Simulation summary

Within r²SCAN, Ag on Y's site in cubic Y2O3 (Ia-3) (on the 8a site with 6 O neighbours at a mean 2.28 Å) (remark: the spin is unsure) is found to have a unpaired electrons (charge +2) of 0.0, a unpaired electrons (charge +1) of 1, a unpaired electrons (charge -1) of 1, a unpaired electrons (charge -2) of 0.0, a local moment on the Ag atom (charge +1, in its PAW sphere) of 0.26 μB and a local moment on the Ag atom (charge -1, in its PAW sphere) of 0.42 μB.
Within r²SCAN, an As interstitial (As_{i}) in ordered Ge0.25Si0.75 (P-4m2) (alloy with ordered site occupancies) (remark: the spin is unsure; a lower state may be missing) is found to have a unpaired electrons (charge +1) of 0.0, a unpaired electrons (charge 0) of 1, a unpaired electrons (charge -1) of 0.0 and a local moment on the As atom (charge 0, in its PAW sphere) of 0.23 μB.
Within r²SCAN, F at the O position (F_{O}) in Pb2ZrTiO6 (R3m) (Wyckoff position 9b, coordinated by 1 Ti and 1 Zr at 2.05 Å on average) is found to have a unpaired electrons (charge +1) of 0.0 and a unpaired electrons (charge 0) of 1.
Pb at the C position (Pb_{C}) in 3C-SiC was studied in r²SCAN (remark: the spin is unsure), where its unpaired electrons (charge +1) equals 1, its unpaired electrons (charge 0) equals 0.0 and its local moment on the Pb atom (charge +1, in its PAW sphere) equals 0.22 μB.
Within r²SCAN, O at the As position (O_{As}) in cubic BAs (remark: the spin is unsure) is found to have a unpaired electrons (charge +1) of 0.0, a unpaired electrons (charge 0) of 1, a unpaired electrons (charge -1) of 2, a local moment on the O atom (charge 0, in its PAW sphere) of 0.04 μB and a local moment on the O atom (charge -1, in its PAW sphere) of 0.06 μB.
A Co interstitial (Co_{i}) in wurtzite CdSe (P63mc) was studied in r2SCAN+rVV10 (remark: a lower state may be missing), where its unpaired electrons (charge +2) equals 3, its unpaired electrons (charge +1) equals 2, its local moment on the Co atom (charge +2, in its PAW sphere) equals 2.35 μB and its local moment on the Co atom (charge +1, in its PAW sphere) equals 1.91 μB.
Cr at the Zr position (Cr_{Zr}) in monoclinic ZrO2 was studied in r²SCAN, where its unpaired electrons (charge +2) equals 0.0, its unpaired electrons (charge +1) equals 1, its unpaired electrons (charge 0) equals 2, its unpaired electrons (charge -1) equals 3, its unpaired electrons (charge -2) equals 4 and its local moment on the Cr atom (charge +1, in its PAW sphere) equals 1.12 μB.
Within r²SCAN, Sr at the Ga position (Sr_{Ga}) in cubic GaAs is found to have a unpaired electrons (charge 0) of 1 and a unpaired electrons (charge -1) of 0.0.
Within r²SCAN, Ga at the Ce position (Ga_{Ce}) in ceria (CeO2) is found to have a unpaired electrons (charge +3) of 0.0, a unpaired electrons (charge +2) of 1, a unpaired electrons (charge +1) of 0.0, a unpaired electrons (charge -1) of 0.0 and a local moment on the Ga atom (charge +2, in its PAW sphere) of -0.01 μB.
A Co interstitial (Co_{i}) in cubic SrTiO3 was studied in r²SCAN (remark: a lower state may be missing), where its unpaired electrons (charge +4) equals 3, its unpaired electrons (charge +3) equals 2, its unpaired electrons (charge +2) equals 1, its unpaired electrons (charge +1) equals 0.0, its local moment on the Co atom (charge +4, in its PAW sphere) equals 1.86 μB and its local moment on the Co atom (charge +3, in its PAW sphere) equals 1.66 μB.
A Cr interstitial (Cr_{i}) in B4C (Cm) was studied in r²SCAN (remark: a lower state may be missing), where its unpaired electrons (charge +3) equals 3, its unpaired electrons (charge +2) equals 4, its unpaired electrons (charge 0) equals 0.0, its unpaired electrons (charge -2) equals 0.0, its local moment on the Cr atom (charge +3, in its PAW sphere) equals 2.23 μB and its local moment on the Cr atom (charge +2, in its PAW sphere) equals 2.63 μB.
Within r2SCAN+rVV10, H at the Te position (H_{Te}) in cubic ZnTe is found to have a unpaired electrons (charge +1) of 0.0, a unpaired electrons (charge -1) of 0.0, a unpaired electrons (charge -2) of 1 and a local moment on the H atom (charge -2, in its PAW sphere) of 0.00 μB.
Sn at the Mo position (Sn_{Mo}) in 2H-MoSe2 was studied in r2SCAN+rVV10 (remark: the spin is unsure), where its unpaired electrons (charge +1) equals 1, its unpaired electrons (charge 0) equals 2, its unpaired electrons (charge -1) equals 1, its unpaired electrons (charge -2) equals 0.0, its local moment on the Sn atom (charge +1, in its PAW sphere) equals 0.00 μB and its local moment on the Sn atom (charge 0, in its PAW sphere) equals 0.00 μB.
A Zn interstitial (Zn_{i}) in rhombohedral AlF3 was studied in r²SCAN (remark: the spin is unsure; a lower state may be missing), where its unpaired electrons (charge +2) equals 0.0, its unpaired electrons (charge +1) equals 1, its unpaired electrons (charge 0) equals 0.0 and its local moment on the Zn atom (charge +1, in its PAW sphere) equals 0.49 μB.
A B interstitial (B_{i}) in α-GaN was studied in r²SCAN (remark: the spin is unsure; a lower state may be missing), where its unpaired electrons (charge +3) equals 0.0, its unpaired electrons (charge +1) equals 0.0, its unpaired electrons (charge 0) equals 1, its unpaired electrons (charge -1) equals 0.0 and its local moment on the B atom (charge 0, in its PAW sphere) equals 0.13 μB.
Within r²SCAN, interstitial Na in B-Ta2O5 (C2/c) (remark: a lower state may be missing) is found to have a unpaired electrons (charge +1) of 0.0 and a unpaired electrons (charge 0) of 1.
Within r²SCAN, interstitial Ta in ZnInGaO4 (R3m) (remark: the spin is unsure; a lower state may be missing; the guest may have taken a host atom's site) is found to have a unpaired electrons (charge +5) of 0.0.
Within r²SCAN, interstitial Li in α-quartz GeO2 (P3121) (remark: a lower state may be missing) is found to have a unpaired electrons (charge +1) of 0.0 and a unpaired electrons (charge 0) of 1.
Ge on Ga's site in zinc-blende GaP (F-43m) was studied in r²SCAN, where its unpaired electrons (charge +1) equals 0.0 and its unpaired electrons (charge 0) equals 1.
Within r²SCAN, a W interstitial (W_{i}) in rutile TiO2 (remark: the spin is unsure; a lower state may be missing; the guest may have taken a host atom's site) is found to have a unpaired electrons (charge +6) of 0.0 and a unpaired electrons (charge +4) of 0.0.
Within r2SCAN+rVV10, Cr on Ga's site in zinc-blende GaSb (F-43m) is found to have a unpaired electrons (charge 0) of 3, a unpaired electrons (charge -1) of 4, a local moment on the Cr atom (charge 0, in its PAW sphere) of 3.21 μB and a local moment on the Cr atom (charge -1, in its PAW sphere) of 3.37 μB.
Within r²SCAN, a Pt interstitial (Pt_{i}) in diamond (C) (remark: the spin is unsure; a lower state may be missing) is found to have a unpaired electrons (charge +2) of 0.0, a unpaired electrons (charge +1) of 1, a unpaired electrons (charge 0) of 2, a unpaired electrons (charge -1) of 1, a local moment on the Pt atom (charge +1, in its PAW sphere) of 0.09 μB and a local moment on the Pt atom (charge 0, in its PAW sphere) of 0.47 μB.
Within r²SCAN, B at the Ga position (B_{Ga}) in beta-Ga2O3 (C2/m) (4i site, CN = 4 (O), mean d = 1.85 Å) is found to have a unpaired electrons (charge +1) of 1 and a unpaired electrons (charge 0) of 0.0.
Within r²SCAN, Na on Al's site in InAl7N8 (Cm) (an ordered alloy, on the 2a site with 4 N neighbours at a mean 1.91 Å) is found to have a unpaired electrons (charge -1) of 1 and a unpaired electrons (charge -2) of 0.0.
Within r2SCAN+rVV10, Y at the W position (Y_{W}) in 2H-WS2 (remark: the spin is unsure) is found to have a unpaired electrons (charge -2) of 1, a unpaired electrons (charge -3) of 0.0 and a local moment on the Y atom (charge -2, in its PAW sphere) of 0.08 μB.
Within r2SCAN+rVV10, Br at the Se position (Br_{Se}) in 2H-WSe2 is found to have a unpaired electrons (charge +1) of 0.0 and a unpaired electrons (charge 0) of 1.
Mo at the Mg position (Mo_{Mg}) in MgAl2O4 spinel was studied in r²SCAN (remark: the spin is unsure), where its unpaired electrons (charge -2) equals 4, its local moment on the Mo atom (charge +3, in its PAW sphere) equals 0.80 μB, its local moment on the Mo atom (charge +2, in its PAW sphere) equals 1.66 μB, its local moment on the Mo atom (charge +1, in its PAW sphere) equals 2.46 μB, its local moment on the Mo atom (charge 0, in its PAW sphere) equals 3.17 μB and its local moment on the Mo atom (charge -1, in its PAW sphere) equals 3.72 μB.
Ge at the Zr position (Ge_{Zr}) in ordered Hf0.5Zr0.5O2 (P21) (alloy with ordered site occupancies) was studied in r²SCAN, where its unpaired electrons (charge +2) equals 0.0, its unpaired electrons (charge +1) equals 1, its unpaired electrons (charge 0) equals 0.0 and its unpaired electrons (charge -2) equals 0.0.
Within r²SCAN, Cl at the As position (Cl_{As}) in CuAu-ordered Ga0.5Al0.5As (alloy with ordered site occupancies) is found to have a unpaired electrons (charge +2) of 0.0, a unpaired electrons (charge 0) of 0.0, a unpaired electrons (charge -1) of 1 and a local moment on the Cl atom (charge -1, in its PAW sphere) of 0.01 μB.
A Mo interstitial (Mo_{i}) in wurtzite AlN was studied in r²SCAN (remark: the spin is unsure; a lower state may be missing), where its unpaired electrons (charge +3) equals 3, its unpaired electrons (charge +2) equals 2, its unpaired electrons (charge +1) equals 1, its unpaired electrons (charge 0) equals 0.0, its local moment on the Mo atom (charge +3, in its PAW sphere) equals 2.15 μB and its local moment on the Mo atom (charge +2, in its PAW sphere) equals 1.45 μB.
Within r²SCAN, As at the Y position (As_{Y}) in YAl3N4 (Cm) (alloy with ordered site occupancies) is found to have a unpaired electrons (charge +2) of 0.0, a unpaired electrons (charge +1) of 1 and a unpaired electrons (charge 0) of 0.0.
Within r²SCAN, Mo on Hf's site in HfSiO4 (I41/amd) (remark: the spin is unsure) is found to have a unpaired electrons (charge +2) of 0.0, a unpaired electrons (charge +1) of 1, a unpaired electrons (charge 0) of 2, a unpaired electrons (charge -1) of 3, a unpaired electrons (charge -4) of 2 and a local moment on the Mo atom (charge +1, in its PAW sphere) of 0.87 μB.